Computed values

TaNb2Mo3 (Cmmm) | HSE06 | lowest optical phonon at the zone centre (negative if imaginary): 122.4 cm⁻¹